DFT results

A complex of interstitial nitrogen and interstitial nitrogen in wurtzite GaN (charge +1, C1 symmetry, local vibrational mode: the 3rd highest of 7, shared by the defect's N and N) was studied in DFT (r2SCAN), where its proportion of the vibrational mode's kinetic energy carried by one atom of the defect's nitrogen pair equals 0.46, its mode KE fraction on an N neighbour at 1.40 Å from the defect N (higher value of 2 such neighbours) equals 0.38, its E_kin(atom)/E_kin(mode) for the other of the two N atoms in the defect equals 0.12, its mode localization by kinetic energy fraction on the more weakly participating of 2 N neighbors 1.40 Å from the defect's N equals 0.03 and its angle of the mode eigenvector to the crystallographic c axis at one of the defect's two nitrogen atoms equals 64 deg.
Within ωB97M-V/SMD//B3LYP-D4, aqueous-phase scission of the germanium–oxygen bond in Ge(OH)-OGeOH (a molecular model for GeO) by the HF2⁻ ion (3 additional explicit waters, etchant concentration 1 mol/L, associative mechanism, alternative to the lowest-energy path located) (remark: this method missed its lab check; rough, as a constrained structure stands in for a saddle) is found to have a Gibbs energy of activation at 25 °C taken as the largest increase from the reactants or any preceding minimum of 67.5 kJ mol⁻¹.
Within r²SCAN ΔSCF, a complex of tin substituting for hafnium and magnesium substituting for hafnium in m-HfO2 (charge -2, atom: Sn with 7 O at 2.05 to 2.47 Å, part of the defect) (remark: such values missed their lab check, which had only other elements) is found to have a Sn 3d core-level shift with respect to Sn_Hf in the 0 charge state of -0.47 eV, a Sn 3d initial-state CLS vs. Sn_Hf (q = 0) of -0.49 eV and a core-hole screening contribution to the Sn 3d binding-energy shift with respect to substitutional Sn_Hf with charge 0 of 0.02 eV.
Within HSE06-D3(BJ)//r²SCAN+rVV10, the etch step CH3F(g) → CH3 (on 1 O) + F (on 2 Ga), with the surface's Ga-O parted (CH3F breaking its C-F bond) on β-Ga2O3(010) (clean surface) (lateral cell size: 1.37 nm²) (remark: not checked against measurements; the surface is metastable, as it has a lower form) is found to have an adsorption energy of the pre-reaction complex (negative if exothermic) of -0.74 eV and a reaction energy from separated reactants to product of -1.97 eV.
Within r²SCAN on HSE06 geometries, a complex of an interstitial nickel atom and a zinc substitutional in diamond cubic Si in Fd-3m, no. 227 (charge -1, spin 1/2, about Cs symmetry, nucleus: Si with 4 Si at 2.36 Å, 8.01 Å from the atom with the most spin, mean of 2 alike) is found to have a net spin within the atom's Voronoi cell of 0.013 electrons.
A free-standing 0.95 nm diameter [001] nanowire of TiSi2 in Cmcm (18 atoms per repeat, as Ti6Si12) was studied in DFT (r2SCAN), where its bond deficit of the ideal cut normalised to the bulk bond count (r_cut = 3.1 Å) equals 28 % and its fraction of undercoordinated atoms in the ideal bulk-cut structure equals 67 %.
An In atom (bonded to 6 O; 3.03 Å from the defect) at interstitial H (charge -1; as H on metal; nearest metals Ga at 1.7 Å, In at 2.2 Å, Ga at 2.8 Å, Zn at 2.9 Å and In at 3.0 Å) in amorphous In-Ga-Zn oxide (In:Ga:Zn = 2:3:1) was studied in DFT (r2SCAN) (remark: such values missed their lab check, which had only other elements; a learned potential made the glass; usually not the lowest form at this charge; includes a lasting rearrangement of the glass), where its ¹¹⁵In NQCC (C_Q) equals 307 MHz and its EFG asymmetry parameter η equals 0.30.
The reaction O-H* + Hf(NEtMe)4 → O-Hf(NEtMe)3* + HNEtMe (first ligand exchange) on hydroxylated m-ZrO2(-111) (2.3 terminal OH, 2.3 bridging OH and 2.3 H2O per nm²) (1.33 nm² simulation cell) was studied in r²SCAN+rVV10 (remark: this method missed its lab check on barriers; a higher saddle may lie on the way; the path ends above the lowest product, and the step's own rise may be far lower; the saddle covers only a later part of the step), where its overall reaction barrier, maximum energy rise from any state to a subsequent state, including product desorption equals 0.57 eV.
atomic H adsorbed on Si-terminated MnP-type RhSi(011) (axes b < a < c) precovered with 15.2 Si per nm² (1.58 nm² cell) was studied in r²SCAN+rVV10//rev-vdW-DF2 (remark: the same calculation in rev-vdW-DF2 missed its lab check on clean surfaces), where its formation energy referenced to gas-phase H2 equals -0.57 eV and its adsorption energy difference from the bare surface (positive if weaker) equals -0.20 eV.
HF2⁻-mediated Si–P bond cleavage in Si(OH)3–PH2 in water, a cluster model of phosphorus-doped silicon (3 added explicit waters, c(etchant) = 1 mol/L, along the associative path) was studied in ωB97M-V/C-PCM//B3LYP-D4 (remark: this method missed its lab check), where its G(product complex) − G(separated reactants) at 25 °C equals -85.0 kJ mol⁻¹.
An O atom (bonded to 3 In at 2.09 to 2.23 Å) in amorphous indium gallium zinc oxide with an atomic ratio of In:Ga:Zn = 5:1:6 (undefected host, quenched structure no. 6) was studied in DFT (r2SCAN) (remark: such values missed their lab check; a learned potential made the glass), where its ¹⁷O quadrupole coupling constant (C_Q) equals 4.58 MHz and its EFG asymmetry parameter η equals 0.82.
[Zn(C7H3NO4)(H2O)4] dissolved in water (octahedral, singlet, ligand bound by 1 carboxyl O and 1 ring N; ligand, in any protonation state: dipicolinate) was studied in B3LYP-D4/C-PCM with no outer waters, where its O–H bond length of the H with the most positive partial charge equals 0.971 Å, its zero-point energy correction equals 509.4 kJ mol⁻¹ and its coordination number of Zn equals 6.
A free-standing wire, 0.83 nm across and running along [100], of OsAl intermetallic in Pm-3m, no. 221 (12-atom Al6Os6 repeat unit) was studied in DFT (r2SCAN) (remark: this method missed its lab check on elements' work functions; magnetic here, unlike the bulk, perhaps spuriously), where its work function equals 4.32 eV.
Within PBEsol ΔSCF on r²SCAN geometries, a complex of an interstitial hydrogen atom and sodium substituting for calcium in calcium fluoride (CaF2) in Fm-3m, no. 225 (charge 0, atom: Na with 1 H at 2.18 Å and 8 F at 2.20 to 2.55 Å, part of the defect) (remark: such values missed their lab check, which had only other elements) is found to have a Na 1s core-level shift with respect to Na_Ca in the -1 charge state of 0.66 eV.
Within HSE06 on r²SCAN geometries, an In atom (bonded to 5 O at 2.07 to 2.15 Å) in amorphous In-Zn-O with In:Zn = 5:1 (undefected host, quenched structure no. 3) (remark: such values missed their lab check, which had only other elements; a learned potential made the glass) is found to have a ¹¹⁵In NQCC (C_Q) of 201 MHz.
An O atom (bonded to 3 Ga at 1.89 to 1.93 Å) in amorphous In-Ga-Zn oxide (In:Ga:Zn = 1:2:1) (defect-free, quenched sample 5) was studied in HSE06 on r²SCAN geometries (remark: such values missed their lab check; a learned potential made the glass), where its ¹⁷O quadrupole coupling constant (C_Q) equals 4.82 MHz.